At the HSE06 (relaxed in HSE06) level, a single H2O inserted as an intact molecule or an OH pair into a low-density (5.53 g/cm³) a-InGaZnO$_{4}$ model (n-type conditions (E$_{F}$ at the CBM), referenced to water vapour) (remark: a learned potential made the glass; not checked against measurements, and a related check on crystals missed; without dispersion) shows a standard deviation over sites beside voids of the formation energy (charge 0, as two hydroxyls) of 0.35 eV. According to HISS, one H₂O added to a-Ga-Zn-O (Ga:Zn = 5:1), either as a molecule or as 2 OH (n-type conditions (E$_{F}$ at the CBM), referenced to water vapour) (remark: a learned potential made the glass; not checked against measurements, and a related check on crystals missed; without dispersion) has a standard deviation over sites beside voids of the formation energy (charge 0, as two hydroxyls) of 0.39 eV and a standard deviation over sites beside voids of the formation energy (charge 0, as a whole molecule) of 0.49 eV. At the HSE06 (relaxed in HSE06) level, the O$_{2}$ interstitial in amorphous In-Ga oxide with a cation ratio of In:Ga = 3:1 (electron chemical potential at the CBM, O$_{2}$ gas reservoir) (remark: a learned potential made the glass; not checked against measurements, and a related check on crystals missed; without dispersion) shows a standard deviation over sites beside voids of the formation energy (charge 0) of 0.23 eV, a standard deviation over sites beside voids of the formation energy (charge -1) of 0.30 eV and a standard deviation over sites beside voids of the formation energy (charge -2) of 0.24 eV. According to HISS, one H₂O added to a-Ga-Zn-O (Ga:Zn = 2:1), either as a molecule or as 2 OH (n-type conditions (E$_{F}$ at the CBM), referenced to water vapour) (remark: a learned potential made the glass; not checked against measurements, and a related check on crystals missed; without dispersion) has a standard deviation over sites beside voids of the formation energy (charge 0, as two hydroxyls) of 0.36 eV and a standard deviation over sites beside voids of the formation energy (charge 0, as a whole molecule) of 0.19 eV.